Calculated properties

We ran PBEsol ΔSCF on r2SCAN+rVV10 geometries on a surface Al atom (bonded to 6 Ni and 3 Al, and to N of the adsorbate; 0.2 Å above the adsorbate-free surface's top heavy atom) beside intact adsorbed SiH2(NMe2)2 on pristine NiAl(110) (θ = 1.08 nm⁻²) (remark: its lab check passed, but had no case like this) and found that its core-level Al 2p3/2 binding-energy shift (relative to the substrate's own line) is 0.41 eV.
We ran HSE06 ΔSCF on r2SCAN+rVV10 geometries on a surface Al atom (bonded to 3 O, and to C of the adsorbate; 0.6 Å above the adsorbate-free surface's top heavy atom; one of 2 alike) beside reacted AlEt3 (split into C2H5Al (on O) and 2 × C2H5 (on Al)) on clean α-Al2O3(0001) surface (θ = 0.73 nm⁻²) (remark: its lab check passed, but had no case like this; other products may be lower) and found that its core-level Al 2p3/2 binding-energy shift (relative to the substrate's own line) is -1.19 eV.
We ran HSE06 ΔSCF on r2SCAN+rVV10 geometries on an Al atom (in CH3AlCl; bonded to C and Cl, and to 2 O of the surface) of the adsorbed product of the step O-H* + AlMe2Cl → O-AlMeCl* + CH4 on α-cristobalite SiO2(101) slab with single (Q3) silanols at a coverage of 4.9 nm⁻² (θ = 0.61 nm⁻²) (remark: not checked against measurements; the product may have lower forms) and found that its core-level Al 2p3/2 binding-energy shift (relative to Al bonded to 2 C and Cl in gaseous AlMe2Cl) is -0.43 eV.
We ran HSE06 ΔSCF on r2SCAN+rVV10 geometries on an Al atom (bonded to 3 C, and to N of the surface) of intact adsorbed AlMe3 on AlN(0001) surface with 3/4 of the topmost Al atoms terminated by NH2 and the remaining 1/4 by NH3 (θ = 1.00 nm⁻²) (remark: not checked against measurements; the slab has an unscreened polarization field) and found that its core-level Al 2p3/2 binding-energy shift (relative to Al bonded to 3 C in gaseous AlMe3) is -3.09 eV.
When an Al atom (in AlClHO; bonded to O and Cl, and to 2 O of the surface) of the adsorbed product of the step O-AlCl2* + H2O → O-AlCl(OH)* + HCl (earlier: AlCl3 monomer binds at O-H and loses Cl as HCl) on amorphous InGaZnO4 with a surface OH density of 6.9 nm⁻² (θ = 0.86 nm⁻²) is calculated with PBEsol ΔSCF on r2SCAN+rVV10 geometries (remark: not checked against measurements; one small patch, and a learned potential made the glass; the surface is metastable, as it has a lower form; the product may have lower forms), the core-level Al 2p3/2 binding-energy shift (relative to Al bonded to 3 Cl in gaseous AlCl3) is -4.05 eV.
We ran r2SCAN ΔSCF on r2SCAN+rVV10 geometries on a surface Al atom (bonded to 6 Ru and 4 Al, and to I and Hf of the adsorbate; 0.1 Å below the adsorbate-free surface's top heavy atom; one of 2 alike) beside intact adsorbed HfI4 on pristine RuAl(110) (θ = 1.00 nm⁻²) (remark: its lab check passed, but had no case like this; partly dissociated, with a bond stretched by over 18%) and found that its core-level Al 2p3/2 binding-energy shift (relative to the substrate's own line) is 0.41 eV, its initial-state part of the Al 2p3/2 shift (relative to the substrate's own line) is 0.52 eV and its final-state (screening) part of the Al 2p3/2 shift (relative to the substrate's own line) is -0.11 eV.
We ran RPBE ΔSCF on r2SCAN+rVV10 geometries on an Al atom (bonded to 2 C and Cl, and to O of the surface) of intact adsorbed AlMe2Cl on Ru(0001), with a quarter layer of O in hcp hollows (2×2) (coverage 0.99 per nm²) (remark: not checked against measurements) and found that its core-level Al 2p3/2 binding-energy shift (relative to Al bonded to 2 C and Cl in gaseous AlMe2Cl, after adding the adsorbate-free surface's work function) is -2.40 eV.